- MgF2(110), reaction Mg* + F* + CH4(g) → Mg(CH3)* + HF(g) at a top Mg atom (originally bonded to 5 F), 1.58 nm² cell: RPBE//r²SCAN+rVV10 (remark: not checked against measurements; a state may be metastable) reaction energy of the ligand's uptake 3.57 eV
- a free-standing (001) film of 6 cation layers cut from monoclinic (P21/c) Hf0.5Zr0.5O2, Hf and Zr in alternate planes, with 1 HCl taken up on each face per 27 Å² cell: LDA on r²SCAN+rVV10 geometries (remark: not checked against measurements; sensitive to the arrangement of H) vacuum-level difference ΔE<sub>vac</sub> between the two sides (absolute value) 0.63 eV
- the aqueous cleavage of the Si-N bond of Si(OH)3-NH2 (a cluster model of silicon nitride) by water, 2 further explicit waters, in pure water, associative path: PBE0-D3(BJ)/SMD//B3LYP-D4 (remark: this method missed its lab check; the change with temperature is unreliable; ωB97M-V's Si-N barriers are far below those from measured etch rates) base-10 logarithm of the per-bond Eyring rate (s⁻¹) in neat water at 80 °C 4.0, base-10 logarithm of the per-bond Eyring rate (s⁻¹) in neat water at 160 °C 3.9
- underdense amorphous InGaZnO<sub>4</sub> of density 5.24 g/cm³, Ga atom (bonded to 4 O; 3.15 Å from the defect) at an O vacancy (charge +2; the missing O was bonded to 1 In and 2 Zn; nearest metals Zn at 2.2 Å, In at 2.4 Å, Zn at 3.0 Å, Ga at 3.1 Å and Ga at 3.2 Å): r2SCAN (remark: such values missed their lab check; a learned potential made the glass) gallium-71 quadrupolar coupling C_Q -17.6 MHz, quadrupole asymmetry parameter η 0.57
- a-In-Zn-O (cation ratio In:Zn = 1:1), Zn atom (neighbours O at 1.97, 1.99, 2.17 and 2.24 Å; H at 1.68 Å; nearest metal Zn at 2.83 Å; 1.68 Å from the defect) at interstitial H (charge -1; as H on metal; nearest metals Zn at 1.7 Å, In at 1.8 Å, Zn at 2.7 Å, Zn at 2.8 Å and Zn at 2.8 Å): HSE06 ΔSCF on r²SCAN geometries (remark: not checked against measurements; a learned potential made the glass; usually not the lowest form at this charge; without the cell's charged background, about 0.2 eV higher per unit of positive charge) ΔE<sub>B</sub>(Zn 2p) with respect to the pristine-film Zn average 0.14 eV
- gas-phase reaction Co(iPr-fmd)3 → Co(iPr-fmd)2 + iPr-fmd, iPr-fmd: N,N'-diisopropylformamidinato: ωB97M-V//PBE0-D3(BJ) (remark: not checked against measurements; the functionals disagree widely) bond dissociation enthalpy, ΔH_298 163.6 kJ/mol, ΔG<sub>r</sub> at 298 K and 1 bar 77 kJ/mol, ΔG<sub>r</sub> at 500 K and 1 bar 21 kJ/mol, ΔG<sub>r</sub> at 700 K and 1 bar -34 kJ/mol
- gas-phase dissociation SnF4(NMe3)⁺ (in loosely held pieces) → SnF4⁺ + NMe3: ωB97M-V//ωB97X-D3(BJ) (remark: not checked against measurements) energy of dissociation at 0 K 6.53 eV
- 4H-SiC, V<sub>C</sub>–V<sub>C</sub> complex, kk configuration on C sites, total magnetic moment 0 μ_B for q = 0 and 1 μ_B for q = -1: HISS total mass-weighted distortion ΔQ (0/-1) 1.72 amu^½ Å, maximum atomic displacement between charge states 0 and -1 0.19 angstrom
- ZrPd in Cmcm, r2SCAN structure, axes a < c < b: r2SCAN (remark: the lattice has imaginary phonons at 295 K in one or more functionals) ρλ along the a axis at constant λ 14.7 ×10⁻¹⁶ Ω m², ρ₀λ product along b (constant mean free path approximation) 18.4 ×10⁻¹⁶ Ω m², ρ₀λ product along c (constant mean free path approximation) 21.7 ×10⁻¹⁶ Ω m², ρ×λ figure of merit (constant mean free path, from the isotropic average of the conductivity tensor) 17.8 ×10⁻¹⁶ Ω m²
- As2 Ni1 Zr2 in #194, DFT-r2SCAN optimised crystal structure: r²SCAN with spin–orbit coupling average Fermi velocity 4.88 ×10⁵ m/s
- a 2-atom Ir cluster on bare WC(0001), ending in W, lowest heaped or upright form: r²SCAN+rVV10 shortest intracluster Ir–Ir distance 2.35 angstrom, d<sub>min</sub> to surface W 2.52 angstrom, sum of the Bader charges of the cluster atoms -0.88 e, net spin magnetization of the cluster by Hirshfeld partitioning 2.3 μB, adhesion energy of the cluster to the support, without cluster relaxation energy (positive = attractive) 6.42 eV
- Si1 Y1 in #63, exchange of a host Y atom with a neighboring Y vacancy, migration path of 3.69 Å, initial-to-final site vector (-0.5, -0.22, -0.5) in crystal coordinates: RPBE + a wind-force scattering model (remark: the same calculation in r2SCAN missed its lab check; its sign is often wrong in transition metals) electron-wind coefficient K = Z*<sub>wind</sub> ρ for current along the jump (negative for a push along the electron flow) -174 micro-ohm cm
- gas-phase ion-pair process e⁻ + GeF<sub>2</sub>(OH) → GeF<sub>2</sub>⁺ + OH⁻ + e⁻: ωB97M-V//ωB97X-D3(BJ) (remark: not checked against measurements) thermochemical onset at 0 K 11.66 eV
- conversion of surface-bound cyclopentadienyl into surface-bound cyclo[CCHCHCHCH] and an adsorbed hydrogen atom on the Al/Co-terminated (110) face of CoAl: rev-vdW-DF2 (remark: this method missed its lab check) activation barrier relative to the adsorbed reactant 0.78 eV
- gaseous VF5, name: vanadium pentafluoride: binary-encounter-Bethe (BEB) theory on Hartree-Fock orbitals with an ωB97M-V threshold (remark: not checked against measurements; its ionization threshold is unsure; Hartree-Fock's electronic state may differ from DFT's) 15 eV total electron ionisation (EI) cross-section 0.00414 Å², 20 eV total electron ionisation (EI) cross-section 0.477 Å², 30 eV total electron ionisation (EI) cross-section 2.63 Å², 50 eV total electron ionisation (EI) cross-section 5.28 Å², 70 eV total electron ionisation (EI) cross-section 6.55 Å², 100 eV total electron ionisation (EI) cross-section 7.31 Å²
- the gas-phase dissociation SiOBr2⁻ → SiBr2 + O⁻: ωB97M-V//ωB97X-D3(BJ) (remark: not checked against measurements) energy of dissociation at 0 K 5.83 eV
- CoSi<sub>2</sub>(111) without adsorbates, its outer trilayer consisting of one Co plane between two Si planes, surface Si atom (bonded to 3 Co and 3 Si, and to F of the adsorbate; 0.6 Å above the adsorbate-free surface's top heavy atom) beside reacted MoF6 (split into F4Mo (on Co and Si) and 2 × F (on Si)), adsorbed at a surface density of 0.91 × 10¹⁴ per cm²: r²SCAN+rVV10 (remark: other products may be lower) Si-Co bond length (min) 2.35 angstrom, longest Si–Co bond length 2.41 angstrom, shortest Si-Si bond distance 2.38 angstrom, largest bonded Si–Si distance 2.41 angstrom, r(Si_surf–F_ads) 1.60 angstrom
- aqueous reaction in which HF breaks the Ge-Ge bond of the Ge model cluster GeH(GeH<sub>3</sub>)F-GeH<sub>3</sub>, 3 additional explicit H₂O, etchant at 1 mol L⁻¹, associative reaction path: ωB97M-V/SMD//B3LYP-D4 (remark: this method missed its lab check; in ωB97M-V/SMD it lies below a neighboring minimum, so is no barrier from that side) relative Gibbs free energy of TS1 (Ge-F bond forming and 2 H transfers, 25 °C, separated reactants set to zero) 43.5 kJ/mol, Gibbs free energy ΔG at 25 °C of the second transition state, in which the Ge–Ge bond breaks, referenced to infinitely separated reactants 144.0 kJ/mol, Gibbs free energy of TS3 (2 H transfers) relative to the separated reactants at 25 °C 141.7 kJ/mol
- two-atom system of uncharged Y and Nb in free space, vs. E<sub>cm</sub>, classical scattering on the repulsive part of V(r), lowest state found: scalar-relativistic ωB97M-V (remark: not checked against measurements) momentum-transfer cross section at 100 eV 4.76 Å², momentum-transfer cross section at 300 eV 3.07 Å², momentum-transfer cross section at 1000 eV 1.68 Å², momentum-transfer cross section at 3000 eV 0.868 Å²
- Al in #225, pair of fluorine atoms substituting for aluminum in off-center positions, 108-site supercell, 2.28 Å apart, on lattice sites 4.88 Å apart, sharing 2 host neighbours, each F beside 3 Al: PBEsol on rescaled r²SCAN geometries (remark: the same calculation in r2SCAN missed its lab check on indium's pairs in Cu and Ag; takes r2SCAN's k-mesh correction, which is too large for this functional; may include binding to the vacancy beside F; the interaction reaches far, so further shells and periodic images may matter) binding energy E<sub>b</sub> (positive values indicate an attractive interaction) 0.359 eV
- rutile TiO2 with 2 Sn for Ti in 8 formula units, one quasi-random cell, stress-free, space group P1, the ideal rutile cell's axes a ≤ b: r²SCAN+rVV10 (remark: not checked against measurements) unit-cell dimension a 4.630 angstrom, b 4.632 angstrom, c lattice parameter 3.017 angstrom, V<sub>cell</sub>/Z 32.34 Å3
- reaction Mo(CH3NCH2)(N(CH3)2)3* → Mo(N(CH3)2)3* + CH3NCH2* on Mo(111): harmonic transition-state theory on optB88-vdW//rev-vdW-DF2 (remark: the same calculation in rev-vdW-DF2 missed its lab check on barriers) decadic logarithm of the forward rate coefficient in s⁻¹ at 200 °C 12.7, decadic logarithm of the forward rate coefficient in s⁻¹ at 300 °C 12.8, decadic logarithm of the forward rate coefficient in s⁻¹ at 400 °C 12.8, log10 of the site-normalized backward rate constant in s⁻¹ at unit coverages, 300 °C -9.2
- gas-phase dissociative ionization e⁻ + Pt(MeCp)Me → PtMe⁺ + MeCp + 2 e⁻: PBE0-D3(BJ)//ωB97X-D3(BJ) (remark: not checked against measurements; a ground state's spin is unsure; lacks the spin-orbit correction) thermochemical onset at 0 K 11.39 eV
- gaseous GaH2(NMe2)⁺, doublet, cation of: (dimethylamido)dihydridogallium: ωB97X-D3(BJ) Ga Hirshfeld charge 0.65 e, Hirshfeld charge on each terminal H atom bonded to the central Ga -0.06 e, Hirshfeld group charge q(NMe₂) 0.47 e, Hirshfeld ρ<sub>s</sub>(Ga) 0.04, Hirshfeld spin population on each terminal H atom bonded to the central Ga 0, Hirshfeld spin population on the dimethylamido ligand 0.96